Calculated properties

| Formula | Space group | Functional | Result | experiment |
|---|---|---|---|---|
| Co₂BaP₂ | P3₂21 | r²SCAN shifted to the HSE06 gap | refractive index at 589 nm (E ⊥ c) 3.08; refractive index along the c axis at 589 nm 3.00 | - |
| C₁₃H₁₃O₅PW | P1̄ | r²SCAN+rVV10 shifted to the HSE06 gap | 589 nm refractive index along an indicatrix axis inclined at 23° to b 1.99; refractive index n for 589 nm light polarised at 16° to the c axis 2.09; refractive index at 589 nm in a direction 18° from the a axis 2.11 | - |
| NpAuRb₂O₆ | I4/mmm | r²SCAN shifted to the HSE06 gap + SOC | refractive index at 589 nm (E ⊥ c) 3.16; refractive index along the c axis at 589 nm 2.01 | - |
| CuTlO | I4̄m2 | r²SCAN shifted to the HSE06 gap | refractive index at 589 nm (E ⊥ c) 3.61; refractive index along the c axis at 589 nm 2.93 | - |
| US₂Br₂ | C2/m | r²SCAN+rVV10 shifted to the HSE06 gap | refractive index n for 589 nm light polarised at 39° to the c axis 2.09; refractive index at 589 nm in a direction 18° from the a axis 2.22; real part of the refractive index for E ∥ b at 589 nm 2.27 | - |
| Ba2Cu2AlF11 | P32 | r²SCAN shifted to the HSE06 gap | refractive index at 589 nm (E ⊥ c) 1.50; refractive index along the c axis at 589 nm 1.49 | - |
| Nd₇O₁₇Se₄Cl₃ | P1̄ | r²SCAN shifted to the HSE06 gap | 589 nm refractive index along an indicatrix axis inclined at 13° to b 1.88; refractive index at 589 nm in a direction 37° from the a axis 1.96; refractive index n for 589 nm light polarised at 26° to the c axis 1.97 | - |
| NpCr₂Li₃S₆ | C2/m | r²SCAN shifted to the HSE06 gap | refractive index at 589 nm in a direction 32° from the a axis 2.67; refractive index along c* at a wavelength of 589 nm 2.63; 589 nm refractive index along an indicatrix axis inclined at 32° to b 3.29 | - |
| LaSAt | R-3m | r²SCAN+rVV10 shifted to the HSE06 gap | refractive index at 589 nm (E ⊥ c) 2.43; refractive index along the c axis at 589 nm 2.40 | - |
| RuAgO₃ | R3̄ | r²SCAN shifted to the HSE06 gap | refractive index at 589 nm (E ⊥ c) 4.17; refractive index along the c axis at 589 nm 3.44 | - |
| Sr3AtO7 | Cm | r²SCAN shifted to the HSE06 gap | refractive index at 589 nm in a direction 18° from the a axis 1.97; real part of the refractive index for E ∥ b at 589 nm 2.02; refractive index n for 589 nm light polarised at 51° to the c axis 2.08 | - |
| Gd₃ONS₂ | C2/m | r²SCAN shifted to the HSE06 gap | refractive index n for 589 nm light polarised at 22° to the c axis 2.46; refractive index at 589 nm in a direction 31° from the a axis 2.47; real part of the refractive index for E ∥ b at 589 nm 2.50 | - |
| VBeCsTe₃ | P2₁/m | r²SCAN+rVV10 shifted to the HSE06 gap | refractive index at 589 nm in a direction 51° from the a axis 2.94; real part of the refractive index for E ∥ b at 589 nm 3.07; refractive index n for 589 nm light polarised at 24° to the c axis 3.00 | - |
| DyTbCs₂S₄ | P3̄m1 | r²SCAN+rVV10 shifted to the HSE06 gap | refractive index at 589 nm (E ⊥ c) 2.30; refractive index along the c axis at 589 nm 2.23 | - |
| BaVAsO6 | P312 | r²SCAN shifted to the HSE06 gap | refractive index at 589 nm (E ⊥ c) 2.22; refractive index along the c axis at 589 nm 2.08 | - |
| Mn₂CoO₄ | P1 | r²SCAN+U shifted to the HSE06 gap | refractive index at 589 nm in a direction 35° from the a axis 2.22; refractive index n for 589 nm light polarised at 16° to the c axis 2.55; 589 nm refractive index along an indicatrix axis inclined at 39° to b 2.69 | - |
| BiGdO₄ | C2/c | r²SCAN shifted to the HSE06 gap | real part of the refractive index for E ∥ b at 589 nm 2.38; refractive index at 589 nm nearly parallel to a* 2.39; refractive index n for 589 nm light polarised at 6° to the c axis 2.49 | - |
| Li2AmF6 | P-31m | r²SCAN shifted to the HSE06 gap | refractive index at 589 nm (E ⊥ c) 1.58; refractive index along the c axis at 589 nm 1.62 | - |
| Mg₂Ba₂B₂TeO₁₀ | Cmce | r²SCAN shifted to the HSE06 gap | n (E ∥ a, λ = 589 nm) 1.78; real part of the refractive index for E ∥ b at 589 nm 1.81; refractive index along the c axis at 589 nm 1.81 | - |
| C₆H₂₀I₄N₂O₂Pb | P2₁/c | r²SCAN shifted to the HSE06 gap + SOC | n(589 nm) for E ⊥ bc 2.23; refractive index along the c axis at 589 nm 2.48; real part of the refractive index for E ∥ b at 589 nm 2.49 | - |
| fransoletite (Ca₃Be₂(HPO₄)₂(PO₄)₂·4H₂O) | - | r²SCAN shifted to the HSE06 gap | refractive index along the c axis at 589 nm 1.57; real part of the refractive index for E ∥ b at 589 nm 1.58; n(589 nm) for E ⊥ bc 1.60 | refractive index 1.566 (fransoletite, at 589 nm, middle principal value), refractive index 1.586 (fransoletite, at 589 nm, greatest principal value) |
| NiBr2F8 | P-1 | r²SCAN+rVV10 shifted to the HSE06 gap | refractive index approximately perpendicular to (001) at a wavelength of 589 nm 1.44; RI (λ = 589 nm, close to the ac-plane normal) 1.80; refractive index at 589 nm in a direction 9° from the a axis 1.92 | - |
| SnBeNa₂Cl₆ | R3 | r²SCAN+rVV10 shifted to the HSE06 gap | refractive index at 589 nm (E ⊥ c) 1.82; refractive index along the c axis at 589 nm 1.76 | - |
| ordered Rb₀.₅Na₀.₅AgSe | P3̄m1 | r²SCAN+rVV10 shifted to the HSE06 gap | refractive index at 589 nm (E ⊥ c) 2.81; refractive index along the c axis at 589 nm 2.41 | - |